formula  symmetry  system  method  remark  result
layered perovskite Sr2RuO4  I4/mmm  Cl substituting for O (next to 2 Ru), 25% Cl  r2SCAN  -  per-atom volume change ΔV/V_0 35.09 %
Ga3Rh (100)  P4_2/mnm  9.7 Å thin film  HSE06  doubtful: it includes the strain energy of another functional's geometry  surface formation energy 1.52 J/m2
HgCN2  P21/c  Zn substituting for Hg, 12.5% Zn  M08-HX  -  theoretical largest spacing between adjacent energy levels near the Fermi level 5.541 eV; theoretical energy separation between the highest filled and lowest empty states 5.541 eV
GeSi6C6Sn  Cm  -  BEEF-vdW  -  near-Fermi-level density of states (DOS, window half-width ≈ 0.4 eV) 0.076 states/eV per atom
Sn2Pb3Se4Te  R3m  -  HSE06  -  theoretical bandgap energy 0.49 eV
Ge2Sb4S3Te5  Cm  P substituting for S (site 1 of 3), 1 in 9  r2SCAN+rVV10  -  cell parameter a 7.124 Å; unit-cell edge length b 4.114 Å; cell parameter along the c axis 26.81 Å; average nearest-neighbor distance at the 6-coordinate dopant site 2.845 Å; per-atom volume change ΔV/V_0 -0.172 %
SnGa5Ba5  P-6m2  Hg-for-Ga substitution (3-fold site), 1 out of 20  r2SCAN  -  near-Fermi-level density of states (DOS, window half-width ≈ 0.4 eV) 0.337 states/eV per atom
orthorhombic MgGeN2  Pna21  Be substituting for Ge, 1 in 8  r2SCAN  -  cell parameter a 5.513 Å; unit-cell edge length b 6.536 Å; cell parameter along the c axis 5.149 Å; average nearest-neighbor distance at the 4-coordinate dopant site 1.768 Å; per-atom volume change ΔV/V_0 -1.183 %
GeSi2N4  P2_1/m  Ga-for-Si substitution (site 2 of 2), 25% Ga doping  r2SCAN  -  theoretical largest spacing between adjacent energy levels near the Fermi level 3.265 eV; theoretical energy separation between the highest filled and lowest empty states 0.000 eV
MoVS2Se2  Pm  neutral Se vacancy (site 1 of 4), 24-atom cell  r2SCAN  -  near-Fermi-level density of states (DOS, window half-width ≈ 0.4 eV) 0.208 states/eV per atom; spin polarization ratio near the Fermi energy 11.48 %; total spin magnetic moment of the cell 1.821 μ_B; largest local spin magnetic moment μ_spin 0.691 μ_B
Mo3Se3I  R-3  neutral Mo interstitial, 28-atom cell  r2SCAN  -  largest host-atom relaxation distance 0.266 Å
Cu3Ni2Y2  C2/m  -  HSE06  -  near-Fermi-level density of states (DOS, window half-width ≈ 0.4 eV) 0.415 states/eV per atom
Ga2NiFe4  R-3m  neutral Ga vacancy, 28-atom supercell, elemental reference states  PET-OMat-S (machine-learned potential)  -  formation enthalpy 2.04 eV
Sr2Ca  I4/mmm  (110) surface, 11.6 Å film  HSE12  -  work function φ 2.59 eV
SrMg6Al2  P4/mmm  -  OFR2  -  near-Fermi-level density of states (DOS, window half-width ≈ 0.4 eV) 0.444 states/eV per atom
Mo2TaTi  P4/mmm  Hf-for-Ta substitution, 1 out of 8  r2SCAN+SOC  -  substitution energy 0.63 eV
AlCu5 (10-10)  P-62m  15.3 Å thin film  vdW-DF3-opt2  -  near-Fermi-level density of states (DOS, window half-width ≈ 0.2 eV) 0.348 states/eV per atom
Sc4PSe2S  P2/m  neutral Se antisite on the S site, 32-atom supercell, elemental reference states  HSE06  doubtful: it includes the strain energy of another functional's geometry  formation enthalpy 0.58 eV
GeAs2Te4  R-3m  W-for-Ge substitution, 1 out of 4  PBE0  doubtful: the moment doesn't fit the electron count, so bands are partly filled on this k-mesh  theoretical largest spacing between adjacent energy levels near the Fermi level 0.351 eV; theoretical energy separation between the highest filled and lowest empty states 0.000 eV; total spin magnetic moment of the cell 3 μ_B; largest local spin magnetic moment μ_spin 2.085 μ_B
Ni3O4  Cmmm  neutral O vacancy (4-fold site), supercell of 28 atoms, under oxygen-rich conditions  r2SCAN  doubtful: the cells may be in different spin or electronic states, so their differences needn't come from the stated change  formation enthalpy -3.86 eV
Ga3AlZn4Ag4Te12  P1  -  PBEsol  -  formation energy from the elements -0.28 eV per atom
Pd3ZrSc2  P4/mmm  -  r2SCAN+D3(BJ)  -  near-Fermi-level density of states (DOS, window half-width ≈ 0.4 eV) 0.815 states/eV per atom
CdPb2SeTe2 (11-20)  P3m1  8.7 Å thin film  PBEsol  -  electron affinity (EA) 3.98 eV
Fe3Sn7  Im-3m  neutral B interstitial, 40-atom cell, Fe-rich  rev-vdW-DF2  doubtful: it includes the strain energy of another functional's geometry  formation enthalpy 1.76 eV
Zr2PdGa  P4/mmm  (110) surface, 6.4 Å film  PBEsol  -  near-Fermi-level density of states (DOS, window half-width ≈ 0.2 eV) 0.859 states/eV per atom
Al2Cu2Ca  I4/mmm  -  HISS  -  near-Fermi-level density of states (DOS, window half-width ≈ 0.4 eV) 0.371 states/eV per atom
Y2Mo2Ge2C  -  (100) film, about 9 Å thick (on the ordered crystal's own axes), with W for the outermost Mo  PBEsol  -  nearest-neighbor distance averaged over all atoms 2.270 Å; z_max − z_min of the atomic positions 7.971 Å; separation between a replacement atom and the closest atom in the rest of the thin film 1.857 Å
Cs2K2Mg4SbAs3  I4mm  -  PBEsol  -  bulk modulus B_0 22 GPa
GaSe2  P-1  two-dimensional (2D) nanosheet, 2L  r2SCAN+D3(BJ)  -  cleavage energy E_cl 0.31 J/m2
Ni6Fe5Cr (100)  C2/m  6.1 Å thin film  MEAM (force field)  -  surface formation energy 1.95 J/m2
InCuNi2  I-4m2  neutral In vacancy, 32-atom supercell  OFR2  doubtful: the average over energy may be far from the value at the Fermi level itself, and can even change the other way  near-Fermi-level density of states (DOS, window half-width ≈ 0.4 eV) 0.960 states/eV per atom
TlSmS2  R-3m  La-for-Sm substitution, 1 out of 7  PET-OMat-S (machine-learned potential)  -  substitution energy -0.20 eV